{"formula": "FO3SrV", "sg": "R3", "xc": "r2SCAN", "E_form [eV/atom]": -3.16}
{"formula": "CoHfPd2", "sg": "P4/mmm", "xc": "PBEsol", "E_form [eV/atom]": -0.59}
{"formula": "YOsO4", "sg": "P21/c", "xc": "r2SCAN", "E_form [eV/atom]": -2.33}
{"formula": "BiSnF5", "sg": "P21/c", "xc": "r2SCAN+rVV10", "E_form [eV/atom]": -2.55}
{"formula": "Cu3ScIr2O6", "sg": "P63/mcm", "xc": "r2SCAN", "E_form [eV/atom]": -1.24}
{"formula": "vanadium mononitride (VN)", "sg": "R-3m", "xc": "PBEsol", "E_form [eV/atom]": -1.34, "experimental value": "VN (Fm-3m): formation enthalpy -217.2 kJ/mol (298 K)"}
{"formula": "Ta3Te5", "sg": "C2/m", "xc": "r2SCAN+rVV10", "E_form [eV/atom]": -0.38}
{"formula": "AlCrFe", "sg": "P3m1", "xc": "r2SCAN", "E_form [eV/atom]": -0.03}
{"formula": "CrKSe2", "sg": "R-3m", "xc": "r2SCAN+rVV10", "E_form [eV/atom]": -1.13}
{"formula": "CoMgTe3", "sg": "P-3", "xc": "r2SCAN+rVV10", "E_form [eV/atom]": -0.44}
{"formula": "InO2Ta", "sg": "R-3", "xc": "r2SCAN", "E_form [eV/atom]": -1.79}
{"formula": "LaMnO6RhSr", "sg": "R3", "xc": "r2SCAN+U", "E_form [eV/atom]": -2.49}